First-principles data

Crystal  Space group  System  Theory  Remark  Result
LiGaS2  Pna21  -  r²SCAN with independent particles and HSE06's gap, at long wavelengths  -  long-wave birefringence by independent particles 0.016; long-wave refractive index by independent particles 2.15
ordered inverse spinel manganese orthotitanate  -  -  Boltzmann equation in r²SCAN+U  without scattering by spins  ratio of the best direction's lattice thermal conductivity to the worst's at 300 K by the Boltzmann equation in r2SCAN+U 1.05; lattice thermal conductivity in its worst direction at 300 K by the Boltzmann equation in r2SCAN+U 6.90 W/(m K); mean lattice thermal conductivity in r2SCAN+U at 300 K 7.03 W/(m K)
ordered Cd0.25Zn0.75S  I-42m, no. 121  bands: hse06, direction: fastest, kelvin: 300, field: 100, length: 50  ensemble Monte Carlo (on r²SCAN's valleys corrected by HSE06)  -  mean velocity of electrons over their first 50 nm at 100 kV/cm 2.18 10⁷ cm/s; electron mobility along the field by Monte Carlo 500 cm²/(V s)
Ga2MoO6  P42/mnm, no. 136  -  r²SCAN+rVV10  -  magnetic moment 0.0 μB per atom
Ta2Te  P4/nmm  -  r²SCAN+rVV10  -  exfoliation energy 32.8 meV/Å²
Al3Co4Ti  I4/mmm, no. 139  (101) facet  r²SCAN  -  work function 3.9 eV
Ag2SnTe4Zn  I-4, no. 82  temperature: 900, bands: hse06, doping: 19  r²SCAN's bands fitted to HSE06's (with spin-orbit coupling)  -  band gap of the bands used, in HSE06 with spin-orbit coupling, negative for an overlap 0.69 eV
HgS2Sc4  Cmcm, no. 63  (130) facet  r²SCAN  -  surface energy 0.9 J/m²